Task: estimate the rev-vdW-DF2 result for the reaction Rh(MeCp)* → Rh* + (MeCp)* on Rh(100) (remark: this method missed its lab check; a ligand is bound by another atom than usual; an adsorbate's ring lies on the surface, and has nearly left its metal).
Answer: activation energy (E_a) relative to the adsorbed reactant state 0.19 eV